ordered Al0.5In0.5NbO4 (Cm, #8) by BEEF-vdW (remark: doubtful) → electron effective mass m* 2.19 m0
AsNiSc (F-43m, #216) by LDA → electron effective mass m* 1.01 m0
ordered Cs0.5Rb0.5PbCl3 (Pmn21, #31) by PBEsol → electron effective mass m* 0.81 m0
AlVO4 (F-43m) by SCAN+rVV10 → electron effective mass m* 3.31 m0
ordered In0.8Al0.2P (R3m, #160) by r2SCAN+SOC → electron effective mass m* 0.11 m0
Na4ZnAs2 (R-3m) by WC → electron effective mass m* 0.15 m0
Ge4SSeTe2 (Pm) by r²SCAN → electron effective mass m* 0.23 m0
gallium vanadate (GaVO4) (I41/a, #88) by PBEsol+U → electron effective mass m* 1.90 m0
ordered InAs0.8Sb0.2 (I-4m2, #119) by HSE06 (remark: doubtful: the gap is so narrow that the bands may be inverted) → electron effective mass m* 0.01 m0
BiMg2SbSr (P3m1, #156) by PBEsol → electron effective mass m* 0.28 m0
AuCoS2 (R-3m) by r²SCAN → electron effective mass m* 0.51 m0
CdMg5S5Se (P3m1, #156) by r2SCAN+D3(BJ) → electron effective mass m* 0.30 m0
Rb3PSe4 (I-43m) by BEEF-vdW → electron effective mass m* 0.41 m0
ordered Cs1.5Rb0.5Te (P-4m2, #115) by PBEsol+D3(BJ) → electron effective mass m* 0.31 m0
H2IRb (Pmmn, #59) by SCAN+rVV10 → electron effective mass m* 1.03 m0
ZrPtSSe3 (Pm) by GFN1-xTB (tight binding) (remark: doubtful: it relaxed to a cell whose proportions differ from the given one's by over 8%) → electron effective mass m* 0.56 m0